{"formula": "tetragonal CoPt3Ge2Si2", "sg": "P4mm", "xc": "PBEsol", "atomic volume [Å3/atom]": 14}
{"formula": "rhombohedral InAlO3", "sg": "R3c", "case": "+0.5% (0001) biaxial strain", "xc": "SevenNet-l3i5 (machine-learned potential)", "atomic volume [Å3/atom]": 11}
{"formula": "orthorhombic BaBiO2Cl", "sg": "Cmcm", "xc": "r2SCAN+D4", "atomic volume [Å3/atom]": 22}
{"formula": "Ba2ZrTiO6", "sg": "Amm2", "xc": "vdW-DF-C09", "atomic volume [Å3/atom]": 14}